Relaxed structures from a DFT study of SiH2I adsorbed on Si-terminated MnP-type RhSi(011) (axes b < a < c) precovered with 12.6 Si per nm²

They can include metastable forms and reference structures, such as a clean host or a free molecule. Learned potentials proposed many of the starting structures, and made any amorphous part.

A slab (H2IRh48Si69), relaxed in rev-vdW-DF2 with the first 48 atoms held:
120
Lattice="13.2151 0 0 -5.5688 11.9845 0 0 0 25" pbc="T T F"
Si 12.645 1.027 6
Si 5.431 1.414 6
Si 7.949 4.023 6
Si 0.735 4.41 6
Si 3.253 7.019 6
Si 9.255 7.406 6
Si -1.443 10.016 6
Si 4.559 10.403 6
Rh 10.353 0.718 6.726
Rh 1.421 2.201 6.726
Rh 5.657 3.714 6.726
Rh 9.94 5.197 6.726
Rh 0.961 6.71 6.726
Rh 5.244 8.194 6.726
Rh -3.735 9.707 6.726
Rh 0.548 11.19 6.726
Rh 3.475 0.243 6.992
Rh 7.711 1.756 6.992
Rh -1.221 3.239 6.992
Rh 3.015 4.752 6.992
Rh 7.298 6.235 6.992
Rh -1.681 7.748 6.992
Rh 2.602 9.231 6.992
Rh 6.838 10.744 6.992
Si 3.701 2.543 7.718
Si 9.702 2.93 7.718
Si -0.995 5.539 7.718
Si 5.006 5.926 7.718
Si 7.524 8.535 7.718
Si 0.31 8.922 7.718
Si 2.828 11.531 7.718
Si -4.386 11.918 7.718
Si 0.161 2.173 8.795
Si 6.162 2.559 8.795
Si 8.68 5.169 8.795
Si 1.466 5.556 8.795
Si 3.984 8.165 8.795
Si -3.23 8.552 8.795
Si -0.712 11.161 8.795
Si 5.289 11.548 8.795
Rh 6.848 0.35 9.521
Rh 11.084 1.863 9.521
Rh 2.152 3.346 9.521
Rh 6.388 4.859 9.521
Rh -2.544 6.343 9.521
Rh 1.692 7.856 9.521
Rh 5.975 9.339 9.521
Rh -3.004 10.852 9.521
Rh 4.216 1.411 9.775
Rh 8.453 2.933 9.826
Rh -0.472 4.406 9.802
Rh 3.763 5.914 9.816
Rh 8.056 7.4 9.793
Rh -0.948 8.905 9.788
Rh 3.343 10.388 9.767
Rh 7.586 11.928 9.755
Si 9.103 0.703 10.531
Si 1.925 1.103 10.482
Si 10.455 4.092 10.491
Si -0.281 6.715 10.519
Si 5.805 7.052 10.505
Si 8.245 9.712 10.463
Si 1.071 10.066 10.478
Si 4.444 3.684 10.551
Si 4.746 9.382 11.546
Si 5.62 0.408 11.576
Si 11.619 0.802 11.57
Si 0.956 3.397 11.605
Si 9.45 6.376 11.634
Si 2.243 6.766 11.576
Si -2.492 9.702 11.581
Si 6.948 3.825 11.668
Rh 3.288 0.052 12.218
Rh 6.767 10.614 12.221
Rh 7.622 1.562 12.402
Rh -1.362 3.058 12.37
Rh 2.925 4.554 12.446
Rh -1.762 7.547 12.416
Rh 2.487 9.096 12.358
Rh 7.164 6.125 12.455
Rh 8.742 8.562 12.536
Rh -0.229 10.083 12.464
Rh 0.687 1.124 12.625
Rh 9.213 4.071 12.564
Rh 0.284 5.571 12.595
Rh 4.489 7.067 12.551
Rh 4.105 11.552 12.636
Rh 4.981 2.59 12.676
Si 1.717 11.287 13.245
Si 2.665 2.304 13.344
Si -2.037 5.328 13.343
Si 0.56 7.935 13.315
Si 6.395 8.41 13.265
Si -4.158 10.859 13.268
Si 9.985 1.832 13.365
Si 5.224 4.863 13.354
Si -0.511 2.226 14.412
Si 1.914 5.513 14.41
Si 5.612 10.438 14.386
Si 3.071 7.706 14.473
Si -1.915 11.273 14.532
Si 6.566 1.419 14.551
Si 3.268 10.067 14.735
Si 9.033 4.911 14.86
Si 7.619 6.814 14.88
Si -1.993 7.754 14.884
Si 7.387 11.909 14.861
Si 4.189 1.522 15.004
Si 8.579 2.611 15.05
Si -0.189 4.5 14.965
Si 5.202 6.494 15.036
Si 9.064 8.647 15.01
Si -0.33 9.526 15.023
Si 1.403 11.155 15.801
Si -2.111 5.591 15.907
Si -3.941 10.826 15.874
Si 4.191 2.491 17.142
H 4.719 3.89 17.105
I 1.838 2.608 17.928
H 4.947 1.688 18.149

A slab (H2IRh48Si69), relaxed in rev-vdW-DF2 with the first 48 atoms held:
120
Lattice="13.2151 0 0 -5.5688 11.9845 0 0 0 25" pbc="T T F"
Si 12.645 1.027 6
Si 5.431 1.414 6
Si 7.949 4.023 6
Si 0.735 4.41 6
Si 3.253 7.019 6
Si 9.255 7.406 6
Si -1.443 10.016 6
Si 4.559 10.403 6
Rh 10.353 0.718 6.726
Rh 1.421 2.201 6.726
Rh 5.657 3.714 6.726
Rh 9.94 5.197 6.726
Rh 0.961 6.71 6.726
Rh 5.244 8.194 6.726
Rh -3.735 9.707 6.726
Rh 0.548 11.19 6.726
Rh 3.475 0.243 6.992
Rh 7.711 1.756 6.992
Rh -1.221 3.239 6.992
Rh 3.015 4.752 6.992
Rh 7.298 6.235 6.992
Rh -1.681 7.748 6.992
Rh 2.602 9.231 6.992
Rh 6.838 10.744 6.992
Si 3.701 2.543 7.718
Si 9.702 2.93 7.718
Si -0.995 5.539 7.718
Si 5.006 5.926 7.718
Si 7.524 8.535 7.718
Si 0.31 8.922 7.718
Si 2.828 11.531 7.718
Si -4.386 11.918 7.718
Si 0.161 2.173 8.795
Si 6.162 2.559 8.795
Si 8.68 5.169 8.795
Si 1.466 5.556 8.795
Si 3.984 8.165 8.795
Si -3.23 8.552 8.795
Si -0.712 11.161 8.795
Si 5.289 11.548 8.795
Rh 6.848 0.35 9.521
Rh 11.084 1.863 9.521
Rh 2.152 3.346 9.521
Rh 6.388 4.859 9.521
Rh -2.544 6.343 9.521
Rh 1.692 7.856 9.521
Rh 5.975 9.339 9.521
Rh -3.004 10.852 9.521
Rh 4.215 1.411 9.776
Rh 8.453 2.934 9.823
Rh -0.472 4.406 9.802
Rh 3.764 5.914 9.817
Rh 8.056 7.4 9.794
Rh -0.948 8.905 9.788
Rh 3.343 10.388 9.766
Rh 7.586 11.928 9.756
Si 9.105 0.704 10.527
Si 1.926 1.102 10.482
Si 10.455 4.093 10.489
Si -0.281 6.714 10.521
Si 5.806 7.051 10.507
Si 8.245 9.712 10.464
Si 1.072 10.065 10.478
Si 4.446 3.684 10.553
Si 4.745 9.381 11.546
Si 5.617 0.406 11.575
Si 11.617 0.801 11.57
Si 0.956 3.399 11.604
Si 9.449 6.379 11.633
Si 2.242 6.768 11.577
Si -2.491 9.704 11.582
Si 6.946 3.826 11.669
Rh 3.289 0.053 12.227
Rh 6.767 10.613 12.222
Rh 7.619 1.557 12.384
Rh -1.362 3.06 12.368
Rh 2.923 4.556 12.446
Rh -1.762 7.548 12.417
Rh 2.486 9.097 12.361
Rh 7.165 6.127 12.458
Rh 8.743 8.564 12.541
Rh -0.229 10.082 12.461
Rh 0.685 1.123 12.62
Rh 9.211 4.07 12.562
Rh 0.283 5.571 12.6
Rh 4.487 7.067 12.551
Rh 4.103 11.551 12.632
Rh 4.981 2.594 12.685
Si 1.714 11.29 13.245
Si 2.661 2.304 13.337
Si -2.042 5.329 13.342
Si 0.559 7.938 13.317
Si 6.395 8.409 13.266
Si -4.159 10.861 13.269
Si 9.981 1.833 13.359
Si 5.224 4.868 13.36
Si -0.518 2.227 14.408
Si 1.915 5.518 14.409
Si 5.604 10.436 14.384
Si 6.583 1.428 14.545
Si 3.078 7.704 14.479
Si -1.923 11.293 14.548
Si 3.262 10.066 14.736
Si 7.378 11.909 14.849
Si 9.03 4.911 14.858
Si 7.611 6.812 14.889
Si -1.992 7.761 14.883
Si 4.209 1.545 14.999
Si -0.191 4.504 14.964
Si 9.061 8.644 15.017
Si -0.336 9.542 15.021
Si 8.589 2.611 15.059
Si 5.196 6.481 15.059
Si 1.402 11.165 15.802
Si -2.115 5.597 15.904
Si -3.953 10.83 15.871
H 3.001 3.763 16.934
Si 3.993 2.651 17.069
I 6.085 3.706 17.902
H 3.532 1.699 18.124
